Calculated properties

Q: What does LDA give for monoclinic Au2 Cu7 Ti1 (C2/m) (remark: doubtful: it includes the strain energy of another functional's geometry)?
A: The mixing enthalpy with respect to C2/m TiAu<sub>9</sub> and C2/m TiCu<sub>9</sub> is -1.369 meV per atom.